Calculated properties

Pd adatom on a free-standing 1H-MoTe2 monolayer with a V_Te2 column vacancy (top and bottom Te of the same column missing) was studied in HSE06+rVV10 on r2SCAN+rVV10 geometries (remark: not checked against measurements; leaving the opening costs more), where its barrier to pass through the sheet from where it lands equals 0.93 eV. Within r2SCAN+rVV10, W adatom on a free-standing 1H-MoSe2 monolayer with a V_Se2 column vacancy (top and bottom Se of the same column missing) (remark: not checked against measurements; leaving the opening costs more) is found to have a barrier to pass through the sheet from where it lands of 2.35 eV. Within r2SCAN+rVV10 on rev-vdW-DF2 geometries, one W atom on free-standing monolayer 1H-TaS2 with two S vacancies, one in each face and as close as they can be (remark: not checked against measurements; noisy, as this method makes the sheet falsely magnetic) is found to have a barrier to pass through the sheet from where it lands of 2.58 eV. Within RPBE on r2SCAN+rVV10 geometries, Al/InSe monolayer with one upper-face Se monovacancy (one Al atom, no substrate) (remark: not checked against measurements; a trap on the path costs more to leave; from below, a trap on the path costs more to leave) is found to have a barrier to pass through the sheet from where it lands (from above) of 0.88 eV and a barrier to pass through the sheet from where it lands (from below) of 0.90 eV. Within RPBE on r2SCAN+rVV10 geometries, Nb on free-standing graphene with an N_4 divacancy (N substituting rim carbons) (remark: not checked against measurements; leaving the opening costs more) is found to have a barrier to pass through the sheet from where it lands of 0.92 eV. Cd adatom on freestanding h-BN monolayer with one B vacancy and 3 O substituents on its rim was studied in rev-vdW-DF2 on r2SCAN+rVV10 geometries (remark: not checked against measurements), where its barrier to pass through the sheet from where it lands equals 4.74 eV. one palladium atom on an unsupported, defect-free monolayer of 1H-WSe2 was studied in r2SCAN+rVV10 (remark: not checked against measurements), where its barrier to pass through the sheet from where it lands equals 3.80 eV. Within r2SCAN+rVV10, single Pd atom on a freestanding h-BN monolayer with a tetravacancy made by removing one boron atom and its three nearest neighbours (remark: not checked against measurements; the atom falls into the opening, which then holds it; leaving the opening costs more) is found to have a barrier to pass through the sheet from where it lands of 0.00 eV. Within HSE06+rVV10 on r2SCAN+rVV10 geometries, Ag single atom on free-standing 1L 1H-MoS2 with an opposite-face S divacancy at minimum separation, at 4% biaxial tensile strain (remark: not checked against measurements; assumes that the spin changes freely) is found to have a barrier to pass through the sheet from where it lands of 1.39 eV. Within HSE06+rVV10 on r2SCAN+rVV10 geometries, one Ru atom on a free-standing octahedral (1T) HfS2 monolayer missing one S atom from its upper face (remark: not checked against measurements; assumes that the spin changes freely) is found to have a barrier to pass through the sheet from where it lands (from above) of 1.70 eV and a barrier to pass through the sheet from where it lands (from below) of 2.15 eV. Within rev-vdW-DF2 on r2SCAN+rVV10 geometries, single Ni atom on suspended monolayer h-BN with a B monovacancy, 4% biaxial tension applied (remark: not checked against measurements; assumes that the spin changes freely; leaving the opening costs more) is found to have a barrier to pass through the sheet from where it lands of 0.45 eV. single Pd atom on freestanding monolayer 1H-MoS2 with one Mo and three adjacent S atoms removed from the upper face was studied in rev-vdW-DF2 on r2SCAN+rVV10 geometries (remark: not checked against measurements; assumes that the spin changes freely; leaving the opening costs more), where its barrier to pass through the sheet from where it lands (from above) equals 0.65 eV and its barrier to pass through the sheet from where it lands (from below) equals 0.06 eV. Within RPBE on r2SCAN+rVV10 geometries, one copper atom on an unsupported, defect-free monolayer of 1H-WSe2 (remark: not checked against measurements) is found to have a barrier to pass through the sheet from where it lands of 2.67 eV. Within r2SCAN+rVV10, isolated Ru atom on a suspended pristine 1T-PtS2 monolayer (remark: not checked against measurements; may not be converged; a trap on the path costs more to leave; assumes that the spin changes freely) is found to have a barrier to pass through the sheet from where it lands of 1.45 eV. Within rev-vdW-DF2 on r2SCAN+rVV10 geometries, one Ir atom on free-standing pristine graphene sheet under 6% biaxial tension (remark: not checked against measurements) is found to have a barrier to pass through the sheet from where it lands of 2.50 eV. Within r2SCAN+rVV10, one In atom on a free-standing octahedral (1T) SnS2 monolayer missing one S atom from its upper face (remark: not checked against measurements) is found to have a barrier to pass through the sheet from where it lands (from above) of 1.92 eV, a barrier to pass through the sheet from where it lands (from below) of 2.14 eV and a barrier to pass through the sheet from its deepest site of 2.18 eV. single Ag atom on S-deficient freestanding monolayer 1H-WS2, two neighbouring S atoms removed from the top surface was studied in HSE06+rVV10 on r2SCAN+rVV10 geometries (remark: not checked against measurements), where its barrier to pass through the sheet from where it lands (from above) equals 6.16 eV and its barrier to pass through the sheet from where it lands (from below) equals 4.69 eV. one calcium atom on an unsupported, defect-free monolayer of 1H-WSe2 was studied in r2SCAN+rVV10 (remark: not checked against measurements), where its barrier to pass through the sheet from where it lands equals 4.41 eV. Within r2SCAN+rVV10, Sb adatom on freestanding h-BN monolayer with one B vacancy and 3 O substituents on its rim (remark: not checked against measurements; assumes that the spin changes freely) is found to have a barrier to pass through the sheet from where it lands of 5.35 eV. an isolated W adatom on free-standing graphene containing a Stone-Wales defect was studied in rev-vdW-DF2 on r2SCAN+rVV10 geometries (remark: not checked against measurements), where its barrier to pass through the sheet from where it lands equals 3.03 eV. Within rev-vdW-DF2, one antimony atom on an unsupported, defect-free monolayer of 1H-NbS2 (remark: not checked against measurements) is found to have a barrier to pass through the sheet from where it lands of 5.05 eV. Y adatom on free-standing 1H-MoS2 monolayer with a MoS_6 vacancy, one Mo removed with all six nearest S was studied in r2SCAN+rVV10 (remark: not checked against measurements; the empty opening is metastable; leaving the opening costs more), where its barrier to pass through the sheet from where it lands equals 0.92 eV. Within rev-vdW-DF2 on r2SCAN+rVV10 geometries, Nb on free-standing 1L h-BN with an H-passivated single-ring hexavacancy, one H on each of its 6 edge atoms (remark: not checked against measurements) is found to have a barrier to pass through the sheet from where it lands of 0.35 eV and a barrier to pass through the sheet from its deepest site of 0.49 eV. Within RPBE on r2SCAN+rVV10 geometries, one Ru atom on free-standing single-layer 1H-MoS2 with 3 vacant S columns around one ring (remark: not checked against measurements; assumes that the spin changes freely; leaving the opening costs more) is found to have a barrier to pass through the sheet from where it lands of 1.27 eV. Within rev-vdW-DF2 on r2SCAN+rVV10 geometries, single K atom on freestanding monolayer h-BN with one B vacancy (remark: not checked against measurements) is found to have a barrier to pass through the sheet from where it lands of 5.43 eV. one Ni atom on a free-standing octahedral (1T) SnS2 monolayer missing one S atom from its upper face was studied in rev-vdW-DF2 on r2SCAN+rVV10 geometries (remark: not checked against measurements), where its barrier to pass through the sheet from where it lands (from above) equals 1.34 eV, its barrier to pass through the sheet from where it lands (from below) equals 2.12 eV and its barrier to pass through the sheet from its deepest site equals 2.11 eV. one cesium atom on an unsupported, defect-free monolayer of 1H-TaS2 was studied in rev-vdW-DF2 (remark: not checked against measurements), where its barrier to pass through the sheet from where it lands equals 12.14 eV. Within HSE06+rVV10 on r2SCAN+rVV10 geometries, one Co atom on free-standing pristine monolayer 1T-HfS2 (remark: not checked against measurements) is found to have a barrier to pass through the sheet from where it lands of 2.48 eV. one Zn atom on free-standing monolayer h-BN with a single B vacancy whose 3 rim atoms are replaced by O was studied in RPBE on r2SCAN+rVV10 geometries (remark: not checked against measurements), where its barrier to pass through the sheet from where it lands equals 5.39 eV. Within RPBE-D3(0) on r2SCAN+rVV10 geometries, one Br atom on free-standing monolayer h-BN with a four-atom hole (one N and its three neighbours) whose 6 rim atoms are replaced by O (remark: r2SCAN+rVV10 missed the one such barrier measured; the atom probably desorbs more easily than it passes; partly strain, at r2SCAN+rVV10's lattice constant) is found to have a barrier to pass through the sheet from where it lands of 1.96 eV. Within r2SCAN+rVV10, a single Pt adatom on freestanding graphene with one C vacancy, lattice expanded 4% in both in-plane directions (remark: not checked against measurements; leaving the opening costs more) is found to have a barrier to pass through the sheet from where it lands of 1.45 eV.